The reaction Si-H* + Ti(NMe2)4 → Si-Ti(NMe2)3* + HNMe2 (ligand exchange on a hydrogen-ended surface) on Si(110) with all top-layer Si atoms singly H-terminated (simulation cell of area 1.25 nm²) was studied in HSE06-D3(BJ)//r2SCAN+rVV10 (remark: its k-points omit Γ, so the gap may be too wide), where its calculated gap of the thin slab with its surface states (before the step) equals 2.51 eV, its highest occupied level of the slab (before the step, relative to vacuum) equals -5.54 eV, its lowest unoccupied level of the slab (before the step, relative to vacuum) equals -3.03 eV, its calculated gap of the thin slab with its surface states (after the step, with any gaseous product gone) equals 2.47 eV, its highest occupied level of the slab (after the step, with any gaseous product gone, relative to vacuum) equals -4.55 eV and its lowest unoccupied level of the slab (after the step, with any gaseous product gone, relative to vacuum) equals -2.09 eV.